{"formula": "otherwise adsorbate-free AlN(10-10) surface", "case": "reaction Ga(C2H5)3(g) + NH2* → NH(Ga(C2H5)2)* + C2H6(g) (exchange with a surface group; the two bonds swap partners) at a surface Al atom, a neighbouring N bears H, 1.23 nm² cell", "xc": "ωB97M-V//r2SCAN+rVV10", "remark": "not checked against measurements; crowded by its periodic images", "activation energy from the adsorbed state [eV]": 2.01, "energy of the transition state above the separated reactants [eV]": -0.19, "activation energy of the reverse reaction starting from the adsorbed products [eV]": 1.82}
{"formula": "clean GaAs(110)", "case": "reaction AlMe3 → AlMe2* + Me* (dissociative adsorption), 1.35 nm² cell", "xc": "rev-vdW-DF2//r2SCAN+rVV10", "remark": "r2SCAN+rVV10 missed its lab check on barriers", "activation energy from the adsorbed state [eV]": 0.25, "energy of the transition state above the separated reactants [eV]": -0.70, "Ea,rev [eV]": 0.35}
{"formula": "H-terminated Si(111)", "case": "reaction SnH4(g) + H* → SnH3* + H2(g) (exchange with a surface group; the molecule's Sn atom gives one of its own H atoms to the leaving group, and takes the surface's) at a surface Si atom, 1.15 nm² cell", "xc": "r2SCAN+rVV10", "remark": "not checked against measurements", "activation energy from the adsorbed state [eV]": 1.99, "ΔETS (vs. separated reactants) [eV]": 1.84, "Ea,rev (from adsorbed products) [eV]": 2.34, "effective activation barrier E_eff (maximum height of any state above any preceding state, desorption included) [eV]": 1.99}
{"formula": "α-cristobalite SiO2(101) with an F coverage of 4.9 nm⁻²", "case": "ligand transfer F* + CH3COOH → CH3COO* + HF, which hands CH3COO to a top Si atom (originally bonded to 3 O and 1 F), 1.63 nm² cell", "xc": "ωB97M-V//r2SCAN+rVV10", "remark": "r2SCAN+rVV10 missed its lab check on barriers", "activation energy from the adsorbed state [eV]": 1.04, "ΔETS (relative to the separated reactants) [eV]": 0.50, "Ea,rev (from the adsorbed products) [eV]": 0.57, "max_(i<j) (Ej − Ei) along the reaction path, including desorption [eV]": 1.04}